Calculated properties

PBE0-D3(BJ)/SMD//B3LYP-D4 predicts that aqueous HF/HCl etching of the B–O bond of BF₂-OSi(OH)₃ (borosilicate glass cluster model) (3 more waters included explicitly, 1 mol dm⁻³ etchant with its components already associated, proceeds associatively) (remark: this method missed its lab check) has a G(reactant complex) − G(separated reactants) at 25 °C of 16.2 kJ/mol, a Gibbs free energy of the first intermediate (adduct) relative to the separated reactants at 25 °C of -31.1 kJ/mol, a Gibbs free energy of the second intermediate (adduct) relative to the separated reactants at 25 °C of -21.8 kJ/mol and a Gibbs energy ΔG of the post-reactive complex relative to the reactants at infinite separation (25 °C) of -29.3 kJ/mol.
DFT-LDA gives (Y, F) co-substituted perovskite BaTiO₃ (1 Y on Ti sites and 1 F on O sites per 8 formula units) (lowest-energy config. found, stress = 0, SG P1, pseudocubic a ≤ b ≤ c) (remark: not checked against measurements) a maximum absolute deviation of the lattice angles α, β, γ from 90° of 0.1 °.
DD-PBE0 on HSE06 geometries predicts that Mn on Ga's site next to a vacancy of Ga in wurtzite GaN (P63mc) (charge -2, spin 3/2, about Cs symmetry, nucleus: N with 1 Mn at 1.72 Å and 2 Ga at 1.94 Å, 1.72 Å from the atom with the most spin) (remark: may be spin-contaminated) has an a_iso(¹⁴N) of -7.68 MHz, a nitrogen-14 anisotropic hyperfine parameter (A∥ − a)/2 of -3.32 MHz, a quadrupolar coupling constant CQ for nitrogen-14 of -1.02 MHz and a N↑ − N↓ in the atom's Voronoi cell of -0.273 electrons.
r²SCAN ΔSCF gives Al on Hf's site next to interstitial Cu in monoclinic HfO2 (P21/c) (charge 0, atom: Cu with 5 O at 1.99 to 2.21 Å, 1 Al at 2.42 Å and 2 Hf at 2.80 to 2.82 Å, part of the defect) (remark: such values missed their lab check, which had only other elements) a Cu 2p binding energy minus that of copper substituting for hafnium in charge state -3 of 2.13 eV, an initial-state contribution to the Cu 2p core-level shift relative to substitutional Cu on the Hf site in charge state -3 of 2.31 eV and a final-state component of the Cu 2p CLS (vs. Cu_Hf with q = -3) of -0.18 eV.
optB88-vdW//rev-vdW-DF2 predicts that N₂O(ad) → NO(ad) + N(ad) on Cp/Ir(111) (Cp precoverage 1.9 × 10¹⁴ cm⁻²) (1.61 nm² surface supercell) (remark: the same calculation in rev-vdW-DF2 missed its lab check on clean surfaces' barriers; the layer rearranges into a lower form than its reference; the layer has a lower arrangement that the search missed; the barrier may be too high, as the path starts above the reactants' lowest state; counts from the reactant's rearranged layer; the top may be too high, as its layer is in a higher form than the reactant's) has an Ea from the adsorbed reactant of 0.72 eV.
HSE06-D3(BJ)//r²SCAN+rVV10 gives the reaction Mg-O-H* + SiH3(NiPr2) → Mg-O-SiH3* + HNiPr2 (next cycle's ligand exchange; following O-H* + MgCp2 → O-Mg(C5H5)* + CpH and then O-Mg(C5H5)* + H2O → O-Mg(OH)* + CpH; the grafted Mg is bonded to two O and one OH of the surface) on hydroxylated α-cristobalite SiO₂(101) (single silanols, 4.9 OH/nm²) (1.63 nm² surface cell) (remark: not checked against measurements; the reference surface relaxed to a lower form; the starting fragment isn't quite the equation's; the surface rearranged as it relaxed) a net energy change from isolated reactants to isolated products of -0.62 eV.
ωB97X-D3(BJ) predicts that the transition state of the gas-phase silylation Rh(acac)(cod) + SiH2Cl2 → Rh(SiHCl2)(cod) + Hacac (singlet path, step 2 of 2; Hacac: acetylacetone (enol), acac: acetylacetonate, cod: 1,5-cyclooctadiene) has a H–O separation for the bond created by the reaction of 1.74 Å and a MBO(H–O) for the bond formed during the reaction of 0.08.
HSE06 ΔSCF on r²SCAN+rVV10 geometries predicts that a C atom (in C6H18HfN3; bonded to 3 H and N; one of 6 alike) of the adsorbed product of the step O-H* + Hf(NMe2)4 → O-Hf(NMe2)3* + HNMe2 on hydroxylated wurtzite ZnO(0001) with a bridging OH density of 5.6 × 10¹⁴ cm⁻² (adsorbate coverage of 0.92 per nm²) (remark: not checked against measurements; the slab has an unscreened polarization field; the product may have lower forms) has a core-level shift of C 1s, referenced to C bonded to 3 H and N in isolated Hf(NMe2)4, mean of 8 such atoms of -1.99 eV.
LAK with a full core hole on r²SCAN geometries predicts that an O atom (neighbours Ga at 1.91 Å (which has 4 O), Zn at 2.02 Å (4 O), Zn at 2.15 Å (4 O), In at 2.18 Å (5 O); 2.38 Å from the defect) at an O vacancy (charge +2; the missing O was bonded to 1 In, 1 Ga and 2 Zn; nearest metals Ga at 2.1 Å, Zn at 2.4 Å, In at 2.6 Å, Zn at 2.8 Å and In at 3.1 Å) in amorphous indium gallium zinc oxide with an atomic ratio of In:Ga:Zn = 2:1:2 (remark: such values missed their lab check; a learned potential made the glass; includes a lasting rearrangement of the glass) has an oxygen K-edge absorption threshold shift ΔE relative to the same atom in the absence of the defect of 0.32 eV and a centre-of-gravity shift of the O K-edge absorption spectrum with respect to the same atom in the defect-free cell of -0.15 eV.
RPBE predicts that Si diffusion along the bcc W Σ3[1-10](112) STGB (remark: the same calculation in r2SCAN missed its lab check) has a solute segregation energy from the preferred site in bulk tungsten (negative for binding) of -0.36 eV.
optB88-vdW//rev-vdW-DF2 gives Rh(EtCp)(CO)2 adsorbed on Rh(111) precovered with 7.6 O per nm² (1.57 nm² surface supercell) (remark: the same calculation in rev-vdW-DF2 missed its lab check on clean surfaces; the layer rearranges into a higher form than its reference, and a lower one may exist; it may split as it lands; the layer has a lower arrangement that the search missed; the search may have missed a lower arrangement of the layer) a ΔΔE_ads vs. clean surface (positive = weaker binding) of 0.89 eV.
r²SCAN with a full core hole gives an O atom (neighbours Ga at 1.83 Å (which has 5 O), Zn at 1.90 Å (4 O), Zn at 1.91 Å (4 O)) in a-InGaZnO₄ at a low density of 5.53 g/cm³ (defect-free quenched configuration #7, spectral broadening 1 eV, measured ZnO peak used as the energy calibration standard) (remark: such values missed their lab check; a learned potential made the glass) an onset energy of the oxygen K-edge NEXAFS spectrum at the 0.25 Mb level of 532.14 eV, an E_centroid (O K-edge XAS, 528–548 eV) of 538.83 eV, a photon energy of the 1st of 3 absorption maxima at the oxygen K edge of 534.4 eV, an E_peak (O K-edge XAS, 2nd of 3 peaks) of 536.5 eV and an O K-edge XANES peak position (peak 3 of 3) of 541.4 eV.
TASK predicts that a C vacancy near the interface of Al2O3 on 4H-SiC(0001) (1.4 Å into the 4H-SiC from interface 1, the Si face, (0001), of 4H-SiC against Al2O3, at a site bonded to 4 Si) (remark: one site in one model; a metastable level in HSE06; the same calculation in HSE06 missed its lab check) has a (0/-1) charge transition level above the VBM of 4H-SiC of 2.87 eV and a (-1/-2) charge transition level above the VBM of 4H-SiC of 2.37 eV.
HSE06 on r²SCAN geometries gives a Ga atom (bonded to 4 O at 1.83 to 1.89 Å) (the higher in coupling of 2 such) in a-InGaO (In:Ga = 1:1) (sample 8, generated by quenching, no defect introduced) (remark: such values missed their lab check; a learned potential made the glass) a nuclear quadrupole coupling constant C_Q of ⁷¹Ga of -14.8 MHz.
r²SCAN + transition-state theory with a kT/h prefactor gives an O vacancy near the interfaces of HfO₂ over SiO₂ on Si(110) (0.5 Å into the amorphous SiO2 from interface 1, the upper (110) face of Si against SiO2, total charge +1, reaction: among the atoms of Si-H-Si, a step that breaks Si-H and forms Si-Si and O-H) (remark: one path at one site in one model; a more direct path may be much lower; more than one step, with one saddle converged; the products have a lower arrangement; not checked against measurements) a base-10 logarithm of the reverse rate constant (s⁻¹) including zero-point energy at 125 °C of 0.3 and a base-10 logarithm of the reverse rate constant (s⁻¹) including zero-point energy at 400 °C of 5.7.
rev-vdW-DF2 gives Zr in place of one Al atom in the top plane of the Al/Ru-terminated RuAl(110) surface a h_Zr above the clean-surface top atomic plane of 0.20 Å, a deviation of the zirconium atom from the regular lattice position of 0.20 Å, a distance between Zr and the closest Ru atom of 2.65 Å, a distance between Zr and the closest Al atom of 3.04 Å, an AIM atomic charge q_Zr of 1.29 e and a largest shift in a host atom's position of 0.08 Å.